DFT results

Within r2SCAN, SrCaAg [C2/m] (remark: metallic, and in good metals electrons carry most of the heat) is found to have a bulk-to-shear modulus ratio of 2.23, a P-wave velocity VP of 3.11 km s⁻¹, a shear wave velocity of 1.65 km s⁻¹, a mean sound speed of 1.84 km s⁻¹, a θD of 167 K and a minimum lattice thermal conductivity of 0.33 W/m·K.
Cs2RbCrOF5 [Fmm2] was studied in r2SCAN+U, where its saturation magnetization equals 0.12 T.
TiMoGaC [P63mc] was studied in r2SCAN, where its volume equals 13.3 Å³ per atom.
Within r2SCAN+rVV10, C6H3Ag2ClO4S [P21/c] is found to have a Vzz(S) of -2.25 ×10²¹ V/m², a (Vxx − Vyy)/Vzz at the S site of 0.68, an abs(CQ) for S of 3.78 MHz, a highest pure quadrupole resonance frequency of sulfur of 2.03 MHz, a Vzz(Cl) of 35.2 ×10²¹ V/m² and a (Vxx − Vyy)/Vzz at the Cl site of 0.08.
Within r2SCAN+rVV10, Fr2CoMnS4 [Fddd] is found to have a Vzz(Fr) of -8.22 ×10²¹ V/m², a (Vxx − Vyy)/Vzz at the Fr site of 0.61, a Vzz(Co) of -4.23 ×10²¹ V/m², a (Vxx − Vyy)/Vzz at the Co site of 0.17, an abs(CQ) for Co of 43.0 MHz and a highest pure quadrupole resonance frequency of cobalt of 9.19 MHz.
Within r2SCAN, IrAsTe [P21/c] is found to have an occupation n_5s per Te atom of 1.8, a normalized first moment of the occupied Te 5s projected density of states about the VBM of -12.41 eV, an occupation n_5p per Te atom of 4.0 and a normalized first moment of the occupied Te 5p projected density of states about the VBM of -4.30 eV.
Within r2SCAN+U, NaMoO(P2O7) [P212121] is found to have an abs(CQ) for Mo of 0.415 MHz and a highest pure quadrupole resonance frequency of molybdenum of 0.112 MHz.
LaPd5Si2 [Immm] was studied in r2SCAN, where its average atomic basin volume of lanthanum from Bader analysis equals 21.1 Å³, its average atomic basin volume of palladium from Bader analysis equals 18.1 Å³ and its average atomic basin volume of silicon from Bader analysis equals 12.2 Å³.
C7H10F6O3 [P21] was studied in r2SCAN+rVV10, where its single-crystal elastic constant C11 equals 20.9 GPa, its single-crystal elastic constant C12 equals 4.8 GPa, its single-crystal elastic constant C13 equals 7.2 GPa, its single-crystal elastic constant C22 equals 17.2 GPa, its single-crystal elastic constant C23 equals 15.8 GPa and its single-crystal elastic constant C33 equals 29.4 GPa.
Hf2Ni2Be15 [R-3m] was studied in r2SCAN, where its occupation n_5d per Hf atom equals 2.9, its occupied Hf 5d band center relative to the Fermi level equals -2.11 eV, its occupation n_3d per Ni atom equals 8.7 and its occupied Ni 3d band center relative to the Fermi level equals -2.31 eV.
Within r2SCAN, RuZn3 [I4/mmm] is found to have an antiferromagnetic-to-paramagnetic transition temperature of 209 K, a TMF of 368 K and a Curie-Weiss temperature θCW of 293 K.
SrCaPd4Sn2 [P-6m2] was studied in r2SCAN, where its ε2 at 0.5 eV excluding the intraband (Drude) term equals 28, its ε2 at 0.75 eV excluding the intraband (Drude) term equals 10, its ε2 at 1 eV excluding the intraband (Drude) term equals 7.3, its ε2 at 1.25 eV excluding the intraband (Drude) term equals 5.3, its ε2 at 1.5 eV excluding the intraband (Drude) term equals 3.8 and its ε2 at 2 eV excluding the intraband (Drude) term equals 4.9.